Calculated properties

Formula & Symmetry & Case & Functional & Remark & Result \\
\hline
slab model of the tetragonal ZrO2 (112) surface (P42/nmc, free-standing, 8 cation layers) & - & indexed using lattice parameters 3.6, 3.6 and 5.2 Å, applied biaxial strain of +3%, nothing adsorbed & r²SCAN on r²SCAN+rVV10 geometries & not checked against measurements & excess energy of the equally strained parent bulk over the zero-strain bulk monoclinic polymorph (P21/c) 117.4 meV per cation \\
amorphous phase of InGaZnO4 (3 K/ps quench) & - & O atom (bonded to 2 In and 1 Zn; to 2 In, 1 Ga and 1 Zn without the defect; 3.27 Å from the defect) at interstitial H (charge -1; as a hydroxyl; nearest metals Ga at 2.4 Å, Zn at 2.5 Å, Ga at 2.5 Å, Zn at 2.7 Å and Zn at 2.8 Å) & HSE06 on r²SCAN geometries & such values missed their lab check; a learned potential made the glass; it may ionize in a larger cell; metals trap two of the electrons, and in HSE06 such forms are almost never as stable as charge +1; includes a lasting rearrangement of the glass & ¹⁷O quadrupolar coupling constant C_Q 1.88 MHz \\
unimolecular gas-phase decomposition of WCl(NH2) to WCl + NH2 & - & - & B2GP-PLYP-D3(BJ)//ωB97X-D3(BJ) & not checked against measurements; a ground state's spin is unsure & bond cleavage energy at 0 K 4.26 eV \\
MeCpH adsorbed on Ir(111) & - & MeCpH: 1-methylcyclopentadiene & detailed balance with unit sticking on rev-vdW-DF2 & this method missed its lab check on binding energies & lg(k_des/s⁻¹) at T = 200 °C -7.0; lg(k_des/s⁻¹) at T = 300 °C -2.4; lg(k_des/s⁻¹) at T = 400 °C 0.7 \\
tetragonal Li2Sr3 & P4_2/mnm & r2SCAN-optimized geometry & r2SCAN & the structure isn't fully relaxed & Sharvin conductance per unit area through the (001) plane 0.225 ×10¹⁵ S/m²; Sharvin conductance per unit area through the (100) plane 0.226 ×10¹⁵ S/m²; Sharvin conductance per unit area through the (110) plane 0.210 ×10¹⁵ S/m²; Sharvin conductance per unit area through the (101) plane 0.237 ×10¹⁵ S/m²; Sharvin conductance per unit area through the (111) plane 0.230 ×10¹⁵ S/m² \\
gaseous Nb(OMe)2 & - & name: dimethoxoniobium & ωB97X-D3(BJ) & - & zero-point vibrational energy 2.266 eV \\
amorphous indium gallium zinc oxide with an atomic ratio of In:Ga:Zn = 1:3:2 & - & H atom (neighbours Ga at 1.62 Å (which has 3 O), Zn at 2.16 Å (5 O), Zn at 2.18 Å (4 O); nearest O at 2.56 and 2.59 Å) at an O vacancy holding one H (charge +1; as H on metal; the missing O was bonded to 1 Ga and 3 Zn; nearest metals Ga at 1.7 Å, Zn at 2.1 Å, Zn at 2.1 Å, Zn at 2.3 Å and Ga at 3.0 Å) & LAK on r²SCAN geometries & such values missed their lab check, which had only other elements; a learned potential made the glass & ²H QCC (C_Q) 0.060 MHz; quadrupolar asymmetry parameter η_Q 0.12 \\
supported Cu_4 cluster on a single layer of WS2 & - & lowest-energy structure found, unreacted with the surface & HSE06+D3(BJ)//r²SCAN+rVV10 & the same calculation in r2SCAN+rVV10 missed its lab check & binding energy per atom relative to isolated adatoms (positive = bound) 0.89 eV; binding energy per atom relative to free atoms (positive = bound) 1.98 eV; dissociation energy into adsorbed 2-atom and 2-atom clusters 1.56 eV \\
wurtzite AlN with In on 16.7% of the cation sites & - & stress-free, one quasi-random Al40In8N48 cell, single domain & HSE06 & the same calculation in r2SCAN+rVV10 missed its lab check & piezoelectric strain constant d33 5.1 pm/V; piezoelectric strain constant d31 -2.3 pm/V; piezoelectric strain constant d15 -3.4 pm/V; d33,f piezo coefficient of a clamped thin film (c-axis direction) 3.79 pm/V \\
slab model of the tetragonal Hf0.5Zr0.5O2 (100) surface (P42/nmc, free-standing, 8 cation layers) & - & clean film at a biaxial strain of -3%, Hf planes alternating with Zr planes, indexed to a 3.6 × 3.6 × 5.2 Å bulk cell & r²SCAN+rVV10 & not checked against measurements; the film left that phase as it relaxed, and what it became depends on the search; the k-mesh can miss a band edge & higher of the two faces' vacuum levels minus the valence band edge energy 6.38 eV; ionisation energy on the lower-vacuum-level side 6.19 eV; electron affinity (EA) at the higher-vacuum-level face 2.89 eV; electron affinity relative to the lower of the film's two vacuum levels 2.70 eV; calculated band-gap energy (counting any surface states) 3.5 eV \\
indium zinc oxide (amorphous, 1 In per 1 Zn) & - & Zn atom (bonded to 4 O; 3.87 Å from the defect) at an O vacancy (charge 0; the missing O was bonded to 3 In and 1 Zn; nearest metals Zn at 1.9 Å, In at 2.1 Å, In at 2.2 Å, In at 2.7 Å and Zn at 3.3 Å) & r2SCAN & such values missed their lab check; a learned potential made the glass; the structure isn't a minimum in HSE06; it may ionize in a larger cell & ⁶⁷Zn C_Q 19.5 MHz; quadrupolar asymmetry parameter η_Q 0.72 \\
amorphous indium gallium zinc oxide with an atomic ratio of In:Ga:Zn = 4:2:3 & - & O atom (bonded to 2 In and 2 Zn; 3.59 Å from the defect) at an O vacancy holding two H (charge +2; as one H on metal and a hydroxyl; the missing O was bonded to 3 In; nearest metals In at 2.1 Å, In at 2.5 Å, Zn at 2.8 Å, In at 2.9 Å and Zn at 3.4 Å) & r2SCAN & not checked against measurements; a learned potential made the glass; without the cell's charged background, about 0.2 eV higher per unit of positive charge; with the core hole its sign may differ & initial-state O 1s core-level binding energy shift relative to the O average in the defect-free film 0.06 eV; initial-state O 1s core-level binding energy shift relative to the same atom in the defect-free structure 0.12 eV \\
gas-phase dissociative ionization e⁻ + HMe-amd → Me-amd⁺ (rearranged) + H + 2 e⁻ & - & parent molecule: N,N'-dimethylacetamidine & B2GP-PLYP-D3(BJ)//ωB97X-D3(BJ) & this method's mean absolute error is over its lab check's limit & reaction threshold energy from thermochemistry at 0 K 12.15 eV \\
product complex of the gas-phase reaction Si(CH3)3(N(CH3)2) + Si(O)(OSiH3)3 → Si(CH3)3(N(CH2)(CH3)) + Si(OH)(OSiH3)3 & - & doublet; second reactant: a molecular model of a non-bridging oxygen, which is an Si-O radical; surface modeled: silica & ωB97X-D3(BJ) & - & ΔS(298 K, 1 bar) relative to separated reactants -207.6 J/(mol K); Hirshfeld group charge Q of the atoms originating from the first reactant 0.27 e; α minus β electron population on the first reactant's atoms 0.96 \\
gas-phase electron-impact dissociative ionization e + PO2Br → PO2⁺ + Br + 2e & - & - & ωB97M-V//ωB97X-D3(BJ) & not checked against measurements & reaction threshold energy from thermochemistry at 0 K 13.57 eV \\
single Pd atom on free-standing graphene with a divacancy whose rim is decorated with one H on each of its 4 atoms & - & - & RPBE on r²SCAN+rVV10 geometries & the same calculation in r2SCAN+rVV10 missed its lab check & E_bind at the most favourable binding site, free-atom reference, positive when bound 1.06 eV; energy at the penetration transition state, referenced to the free atom 0.39 eV; ΔE at the most stable site, relative to an adatom on the defect-free sheet -0.41 eV; energy of the penetration transition state referenced to the adatom on the pristine sheet 1.05 eV \\